Computed values

With LDA on PBEsol geometries, we obtain for a random distribution of Hf on the Si sublattice of NiSi [Pnma] (c = 3.1/100 per lattice site, or 6% relative to Si sites only) (remark: many defects may have changed form on relaxing) a density of states at the Fermi level of 0.30 states/(eV atom).
Calculations on a random distribution of W on the Mo sublattice of Mo [Im-3m] (concentration of 6.0 per 100 host sites) with r2SCAN on PBEsol geometries yield a density of states at the Fermi level of 0.51 states/(eV atom).
With PBEsol on rescaled r2SCAN geometries, we obtain for a free-standing (100) slab, 1.14 nm thick, of Rh [Fm-3m] (6 layers of atoms, upper face decorated with ordered chlorine adatoms at an areal density of 6.9 nm⁻²) (remark: functionals differ widely on its moments) a density of states at the Fermi level (per atom of the conductor) of 1.50 states/(eV atom).
Calculations on a random distribution of Pt on the Ru sublattice of Ru [P63/mmc] (concentration of 12.0 per 100 host sites) with LDA on PBEsol geometries yield a density of states at the Fermi level of 0.78 states/(eV atom).
With r2SCAN meta-GGA, we obtain for a free-standing (101) slab, 1.12 nm thick, of CuAl2 [I4/mcm] (slab of 18 atomic layers cleaved to leave Al 0.34 Å above the underlying Cu plane on each face, upper face carrying an ordered array of 4.3 F adatoms per nm²) a density of states at the Fermi level (per atom of the conductor) of 0.288 states/(eV atom).
Calculations on randomly placed Co vacancies in Co2Si [Pnma] (3.1 per 100 lattice sites, or 5% of the Co sites, begun with parallel moments) with r2SCAN on PBEsol geometries (remark: any ferromagnetism of this host is weak, and may not be real; this functional tends to overestimate metals' moments) yield a density of states at the Fermi level of 0.60 states/(eV atom).
With DFT (PBEsol), we obtain for a random distribution of Zr on the Al sublattice of Al [Fm-3m] (concentration of 2.9 per 100 host sites) a density of states at the Fermi level of 0.42 states/(eV atom).
With RPBE on rescaled r2SCAN geometries, we obtain for a free-standing (110) slab, 1.32 nm thick, of Os2Al3 [I4/mmm] (number of atomic layers N = 6) a density of states at the Fermi level of 0.707 states/(eV atom).
Calculations on Al lattice sites left vacant at random in Zr4Al3 [P6/mmm] (c = 6.2/100 per lattice site, or 14% relative to Al sites only) with DFT (PBEsol) yield a density of states at the Fermi level of 0.67 states/(eV atom).
With RPBE on rescaled r2SCAN geometries, we obtain for an isolated [0001] nanowire with a diameter of 1.25 nm, made of Pt2Al3 [P-3m1] (Al24Pt16 per period, 40 atoms in total) a density of states at the Fermi level of 0.428 states/(eV atom).
Calculations on an isolated [10-10] nanowire with a diameter of 0.64 nm, made of Pd2Al3 [P-3m1] (Al9Pd6 per period, 15 atoms in total) with RPBE on rescaled r2SCAN geometries (remark: partly reconstructed from the ideal cut) yield a density of states at the Fermi level of 0.555 states/(eV atom).
Calculations on an isolated [110] nanowire with a diameter of 0.43 nm, made of Mo3Si [Pm-3n] (Mo5Si2 per period, 7 atoms in total) with r2SCAN meta-GGA (remark: magnetic here, unlike the bulk, perhaps spuriously; functionals differ widely on its moments; a lower magnetic state may have been missed) yield a density of states at the Fermi level (broadened, with the Fermi level inside its gap) of 0.000 states/(eV atom).
Calculations on a random distribution of Mo on the Sc sublattice of Al3Sc [Pm-3m] (c = 12.0/100 per lattice site, or 48% relative to Sc sites only) with LDA on PBEsol geometries yield a density of states at the Fermi level of 0.52 states/(eV atom).
With PBEsol on rescaled r2SCAN geometries, we obtain for a free-standing (110) slab, 1.14 nm thick, of Cu [Fm-3m] (9 layers of atoms, upper face decorated with ordered nitrogen adatoms at an areal density of 5.5 nm⁻²) a density of states at the Fermi level (per atom of the conductor) of 0.378 states/(eV atom).
With DFT (PBEsol), we obtain for a random distribution of Ti on the Al sublattice of IrAl [Pm-3m] (c = 11.8/100 per lattice site, or 24% relative to Al sites only) (remark: a cell changed shape, which a film might not allow) a density of states at the Fermi level of 0.27 states/(eV atom).
Calculations on an isolated [110] nanowire with a diameter of 0.47 nm, made of Al3Ti [I4/mmm] (D0_22, 6-atom repeat unit (Al4Ti2)) with PBEsol on rescaled r2SCAN geometries (remark: partly reconstructed from the ideal cut; another spin state competes) yield a density of states at the Fermi level (broadened, with the Fermi level inside its gap) of 0.393 states/(eV atom).
With r2SCAN on PBEsol geometries, we obtain for nitrogen atoms inserted at random interstitial positions in ZrSi2 [Cmcm] (concentration of 5.9 per 100 host sites) (remark: the interstitials may not be on their most stable site) a density of states at the Fermi level of 0.24 states/(eV atom).
With r2SCAN meta-GGA, we obtain for an isolated [10-10] nanowire with a diameter of 0.79 nm, made of Al3Ir [P63/mmc] (Al18Ir6 per period, 24 atoms in total) a density of states at the Fermi level of 0.436 states/(eV atom).
With LDA on PBEsol geometries, we obtain for randomly placed W atoms on Al sites in RuAl [Pm-3m] (11.8 per 100 lattice sites, or 24% of the Al sites) a density of states at the Fermi level of 0.33 states/(eV atom).
Calculations on a free-standing (010) slab, 4.28 nm thick, of TiSi2 [Cmcm] (31-atomic-layer slab, Si-terminated on both sides, unrelaxed spacing of 1.99 Å to the subsurface Ti layer) with r2SCAN meta-GGA yield a density of states at the Fermi level of 0.311 states/(eV atom).
With RPBE on rescaled r2SCAN geometries, we obtain for a free-standing (0001) slab, 2.94 nm thick, of Ta2N [P-3m1] (18-atomic-layer slab, Ta-terminated on both sides, unrelaxed spacing of 1.26 Å to the subsurface N layer) a density of states at the Fermi level of 0.486 states/(eV atom).
Calculations on CoSi with an amorphous structure (melt-quenched, collinear ferromagnetic initialisation) with DFT (PBEsol) (remark: a learned potential made the glass) yield a density of states at the Fermi level of 0.56 states/(eV atom) and an energy above the P213 crystal of 0.273 eV/atom.
Calculations on W48Si12C40 with an amorphous structure (quenched from the melt) with r2SCAN on PBEsol geometries (remark: some light atoms bonded to each other; a learned potential made the glass) yield a density of states at the Fermi level of 0.37 states/(eV atom).
With r2SCAN on PBEsol geometries, we obtain for Ru65Zr35 with an amorphous structure (quenched from the melt) (remark: a learned potential made the glass) a density of states at the Fermi level of 0.86 states/(eV atom).